Computed values

| formula | symmetry | system | method | remark | result | lab value |
|---|---|---|---|---|---|---|
| IrPd3Si4 | Pm, No. 6 | - | DFT (LDA) | - | volume 14.1 Å³/atom | - |
| NbRu2Al | Fm-3m, No. 225 | - | DFT-PBEsol | without LO-TO splitting | top optical phonon 308 cm-1 | - |
| SnGeSiN4 | Pm, No. 6 | +5.4% shear deformation between [010] and [001] | HSE06@PBE | - | calculated band gap 2.81 eV | - |
| CsMnCl3 | R-3m, No. 166 | under uniaxial strain of +1.5% in the [1-100] direction | DFT-PBEsol | not the ground state; doubtful | hole mass (harmonic mean over directions) 1.406 m_e | - |
| ordered W0.25Mo0.75Te2 | P-6m2, No. 187 | - | DFT-PBE | doubtful | hole mass (harmonic mean over directions) 1.451 m_e | - |
| ZrGeO4 | Pmn21, No. 31 | - | DFT-PBEsol | - | calculated band gap 1.96 eV | - |
| Cu3Au-type Pt3Mn | - | - | DFT-PBE | - | density of states within about 0.2 eV of the Fermi level 0.811 states/eV per atom; spin polarisation near the Fermi level 21.62 %; shear modulus (Hill average) 92.00 GPa; Young's modulus (Hill average) 241.8 GPa; elastic constant C11 304.8 GPa; elastic constant C12 173.1 GPa | - |
| ordered Mg0.5Cd0.5CoO2 | Pm, No. 6 | - | PET-OMat-S (machine-learned potential) | not the ground state | bulk modulus 111 GPa | - |
| Zr3C2N | P63/mcm, No. 193 | - | r2SCAN+D3(BJ)-ATM | doubtful: it includes the strain energy of another functional's geometry | energy relative to the P6322 order -16.98 meV/atom | - |
| HfSnSeS3 | - | sheet, +1.6% uniaxial strain in its plane, at right angles to a shortest lattice vector, other dimensions held | revPBE | - | mean electron mass 0.36 m_e | - |
| L12 ThRh3 | - | - | SevenNet-0 (machine-learned potential) | without LO-TO splitting | top optical phonon 165 cm-1 | - |
| HfWO5 | Pm | -2% biaxial strain in the (010) plane | DFT-PBEsol | - | volume 13.1 Å³/atom | - |
| WVSe4 | Cmmm, No. 65 | - | DFT (LDA) | - | net moment 0.09 μB/atom | - |
| Sr2PbTiO6 | P4/mmm | - | DFT-PBEsol | - | calculated smallest direct gap 1.238 eV | - |
| orthorhombic tridymite (SiO2) | C2221, No. 20 | under uniaxial strain of +1% in the [010] direction | PBE+D3 | - | mean electron mass 0.56 m_e | SiO2 (amorphous): electron mass = 0.5 m_e (film, tunnelling effective mass, thermally grown thin oxide, Fowler-Nordheim tunnelling) |
| W3MoS8 | Imm2 | +1% biaxial strain in the (010) plane | GFN1-xTB (tight binding) | - | hole mass (harmonic mean over directions) 0.735 m_e; energy relative to the unstrained cell 2.374 meV/atom; mean in-plane stress, positive in tension 2.179 GPa | - |